Calculated properties

Within optB86b-vdW, MoNiSi (molybdenum nickel silicide) (space group Imma) (keeping the MoNiGa lattice) is found to have a density of states within about 0.2 eV of the Fermi energy of 0.687 states/eV per atom. Within GGA-PBEsol, TaSi2 (tantalum silicide) (space group Fddd) (+6.75% shear deformation between [100] and [001]) is found to have a density of states within about 0.2 eV of the Fermi energy of 0.328 states/eV per atom, an energy difference ΔE with respect to the unstrained lattice of 27.88 meV/atom and a stress in shear of 9.034 GPa. Within AM05, intermetallic CoNiCuSn2 (space group P3m1) is found to have a density of states within about 0.2 eV of the Fermi energy of 0.567 states/eV per atom. Within GGA-PBEsol, intermetallic BaCuSn (space group P63/mmc) is found to have a density of states within about 0.2 eV of the Fermi energy of 0.845 states/eV per atom, a Hill-averaged shear modulus GH of 17.41 GPa, an isotropic Young's modulus in the Voigt–Reuss–Hill (VRH) scheme of 46.29 GPa, an elastic constant C11 of 77.40 GPa, an elastic constant C12 of 51.49 GPa and an elastic constant C13 of 25.11 GPa. BaSr4Ca (space group P4/mmm) was studied in SCAN+rVV10, where its density of states within about 0.2 eV of the Fermi energy equals 1.214 states/eV per atom. WMoO4 (space group Cmmm) (-2.25% uniaxial strain along [001], other dimensions held) was studied in r2SCAN-L, where its density of states within about 0.2 eV of the Fermi energy equals 0.278 states/eV per atom and its σ (uniaxial, tension positive) equals -11.35 GPa. SnTiSe2Te2 (space group P3m1) was studied in rVV10, where its density of states within about 0.2 eV of the Fermi energy equals 0.453 states/eV per atom, its Hill-averaged shear modulus GH equals 10.45 GPa, its isotropic Young's modulus in the Voigt–Reuss–Hill (VRH) scheme equals 28.23 GPa, its elastic constant C11 equals 70.05 GPa, its elastic constant C12 equals 29.19 GPa and its elastic constant C13 equals 18.33 GPa. CdSe (space group Fm-3m) (+2% biaxial strain in the (001) plane) was studied in GGA-PBEsol, where its density of states within about 0.2 eV of the Fermi energy equals 0.295 states/eV per atom, its average Fermi velocity equals 4.092 10⁵ m/s, its polarization-averaged intraband plasma energy equals 2.115 eV, its intraband plasma frequency ωp (E ∥ ab) equals 2.034 eV, its unscreened plasma frequency along c equals 2.267 eV and its ρ × λ (directional average) equals 44.76 10⁻¹⁶ Ω m².